Calculated properties

Calculations on a vacancy of O next to a vacancy of Si in Si2N2O in Cmc21 (in its lowest form at each charge) with HSE (remark: the supercell may bias an open shell's anisotropy; not checked against measurements) yield a hydrostatic strain-induced shift in formation energy for charge state q = -1 at ΔV/V = -1.5%, with E_F at the valence band maximum of 75 meV, a hydrostatic strain-induced shift in formation energy for charge state q = -1 at ΔV/V = +1.5%, with E_F at the valence band maximum of -100 meV, a ΔE_form (-2% biaxial strain, (001) plane, q = -1, E_F at VBM) of 131 meV, a ΔE_form (+2% biaxial strain, (001) plane, q = -1, E_F at VBM) of -385 meV, a formation energy change ΔE_form at the VBM for defect charge -1 (uniaxial stress ∥ [100], -1% strain) of -15 meV and a formation energy change ΔE_form at the VBM for defect charge -1 (uniaxial stress ∥ [100], +1% strain) of -17 meV. Calculations on the reaction 1/2 F2(g) → F(surface) on bare Nb(110) following fluorine adsorption, 1.1 × 10¹⁴ cm⁻² F added (surface unit cell of 0.92 nm²) with RPBE//r2SCAN+rVV10 (remark: r2SCAN+rVV10 missed its lab check) yield a mean reaction energy between zero coverage and this coverage of -4.32 eV. With HSE06 on r2SCAN geometries, we obtain for a Ga atom (bonded to 5 O at 1.84 to 2.00 Å) in amorphous oxide of Ga and Zn in the atomic ratio 2:1 (pristine, quenched model 4) (remark: such values missed their lab check; a learned potential made the glass) a ⁷¹Ga quadrupole coupling C_Q (eQV_zz/h) of 5.1 MHz. With HSE06 on r2SCAN geometries, we obtain for an O atom (bonded to 4 In; 3.11 Å from the defect) at interstitial H (charge -1; as H on metal; nearest metals In at 1.8 Å, Ga at 2.5 Å, Ga at 2.8 Å, Ga at 2.9 Å and Ga at 3.0 Å) in amorphous In-Ga oxide (In:Ga = 2:1) (remark: such values missed their lab check; a learned potential made the glass; usually not the lowest form at this charge; includes a lasting rearrangement of the glass) a ¹⁷O quadrupole coupling C_Q (eQV_zz/h) of 1.59 MHz. Calculations on the reaction Si-O + HBr → Si-Br + H-O of one molecule with one Si-O bond in amorphous SiOCN with 11% H (modelled as Si40O40N18C10H14) (at one 1.63 Å bond picked for a low transition state, with the attacked Si bonded to 4 O, and the leaving O to 2 Si at an angle of 144° to the bond) with rev-vdW-DF2 on r2SCAN+rVV10 geometries (remark: not checked against measurements; the glass is a bond-switching model) yield a pre-reaction complex (PRC) formation energy from the free gas molecule and the empty glass host of -0.60 eV. With HSE, we obtain for tungsten at an interstitial site (W_i) in monoclinic hafnium dioxide in P2_1/c, monoclinic (total spin moment of 0 μB in the 0 charge state and 1 μB in the -1 charge state) (remark: the spin is unsure) a (0/-1) CTL above the VBM of 5.07 eV and a (0/-1) CTL below the CBM of 0.65 eV. Calculations on a Ga atom (bonded to 6 O; to 5 O without the defect; 2.32 Å from the defect) at interstitial H (charge -1; as a hydroxyl; nearest metals Ga at 2.3 Å, In at 2.6 Å, In at 2.7 Å, Ga at 2.7 Å and Ga at 2.7 Å) in amorphous In-Ga oxide (In:Ga = 1:1) with LAK on r2SCAN geometries (remark: such values missed their lab check; a learned potential made the glass; metals trap two of the electrons, and in HSE06 such forms are almost never as stable as charge +1; includes a lasting rearrangement of the glass; the sign means little, as η is near 1) yield a ⁷¹Ga quadrupole coupling C_Q (eQV_zz/h) of 12.8 MHz. Calculations on Mn diffusion along the coincidence interface of Cu(111) with C-terminated 3C-SiC(-1-1-1) (13:9 surface unit cells, twist angle 13.9°, in-plane strain in SiC of -1.4% and -1.4%) with RPBE (remark: the same calculation in r2SCAN missed its lab check; an idealized interface) yield a sum of migration energy along [-101] and any defect formation energy of 1.02 eV, a sum of migration energy along [1-21] and any defect formation energy of 1.02 eV, an activation energy in the easiest direction minus the bulk value of -0.63 eV and a Q_gb,min − Q_bulk + E_seg of -1.24 eV. With HISS, we obtain for the •Ga≡N3 defect near the HfO2/GaN(0001) interface (0.7 Å into the GaN from interface 1, the Ga face, (0001), of GaN against HfO2, total charge 0, reaction: Ga• + H2O → Ga-OH + H) (remark: one path at one site in one model; the released atom ends up bonded, not free; a doubtful saddle; no saddle lies above both ends; more than one step, with one saddle converged; not checked against measurements) an apparent activation energy relative to the separated neutral dangling bond and gas-phase H2O of 0.43 eV. With r2SCAN+rVV10, we obtain for La-P co-doped m-Hf0.5Zr0.5O2 (P21/c), 9.38 cat% La and 9.38 cat% P (fully relaxed, single Hf13Zr13La3P3O64 SQS) (remark: not checked against measurements) a smallest of the three pseudocubic lattice parameters of 5.163 Å, an intermediate pseudo-cubic cell parameter of 5.174 Å and a longest pseudocubic lattice parameter of 5.438 Å. Calculations on randomly placed Zn atoms on Ru sites in RuAl in Pm-3m (11.8 per 100 lattice sites, or 24% of the Ru sites) with GGA-PBEsol yield a N(E_F) of 0.30 states/(eV atom). With HSE, we obtain for the vacancy–silicon complex (Vac_C–Si_C) in 4H-carborundum (C(h) and C(k) sites, total magnetization 0 μ_B (q = 0) and 1 μ_B (q = -1)) (remark: such barriers missed their lab check, and real ones can be far lower) a ΔE_b for electron capture, q = 0 (classical, from potential energy curves along the configuration coordinate) of 0.01 eV, a non-radiative electron-capture barrier by Marcus theory, starting from charge state 0 of 0.01 eV and an activation barrier for capture of a hole at charge -1, Marcus model of 2.43 eV.